Calculations on ordered Nb0.25Ta0.75 in No. 131 with HSEsol+SOC yield a calculated bandgap of 0.0 eV.
Calculations on ordered InAs0.25Sb0.75 in No. 115 with HSE yield a calculated bandgap of 0.2 eV.
With HSE12s, we obtain for Pb3Si3Ge2 in No. 25 a calculated bandgap of 0.0 eV.
With GGA-PBEsol, we obtain for B2AsN in No. 115 (under 8 GPa) a calculated bandgap of 0.0 eV.
Calculations on Te2Se in No. 160 ((0001) plane strained biaxially by -1.2%) with HSE06+D3(BJ) yield a calculated bandgap of 0.8 eV.
With evGW0@r2SCAN, we obtain for GaPbIO6 in P312 (+1% biaxial strain in the (0001) plane, other dimensions held) a calculated bandgap of 4.2 eV.
Calculations on intermetallic Nb6WAl in No. 65 with TM yield a calculated bandgap of 0.0 eV.
Calculations on Ca2PtGaN (calcium platinum gallium nitride) in No. 123 with HSE12+SOC yield a calculated bandgap of 0.0 eV.
Calculations on SiC in P-6m2 (+1% uniaxial strain along [11-20]) with HSE yield a calculated bandgap of 2.6 eV. As measured, unstrained SiC (3C) has a band gap of 2.3 eV (indirect; same value listed for 0 K and room temperature).
With r²SCAN, we obtain for ScRhNiLi in F-43m (on the lattice of ScRhNiZn) a calculated bandgap of 0.0 eV.
Calculations on ordered Cd0.75Zn0.25Te in No. 38 (uniaxially strained by -3% along [100]) with HSE yield a calculated bandgap of 1.4 eV.
Calculations on Ru2LaSiAs in No. 107 (under 6 GPa) with GGA-PBEsol yield a calculated bandgap of 0.0 eV.
Calculations on SrAgP (strontium silver phosphide) in No. 194 (lattice fixed to that of BaAgP) with PBE0 yield a calculated bandgap of 1.0 eV.
With HSE, we obtain for BiSrS2Cl in No. 12 a calculated bandgap of 2.6 eV.
Calculations on BiCuO4 in Cmmm (-0.5% biaxial strain in the (001) plane) with SCAN yield a calculated bandgap of 0.0 eV.
Calculations on YTlSe3 (yttrium thallium selenide) in No. 160 with r2SCAN+D3(BJ) yield a calculated bandgap of 0.6 eV.